When the Ni adatom on Ni/Si-terminated fluorite NiSi2(331) (most stable bulk-truncated termination) is calculated with RPBE + transition-state theory with r2SCAN vibrations (remark: the same calculation in r2SCAN missed its lab check on pure metals' adatoms; which defect holds an off-stoichiometry is unsure; a lower path may exist; this ideal face wouldn't be stable in equilibrium), the log10 of the surface mass-transport diffusivity δD in cm³/s at 100 °C (across [-110], stoichiometric crystal) is -47.2, the log10 of the surface mass-transport diffusivity δD in cm³/s at 300 °C (across [-110], stoichiometric crystal) is -33.2 and the log10 of the surface mass-transport diffusivity δD in cm³/s at 400 °C (across [-110], stoichiometric crystal) is -29.4.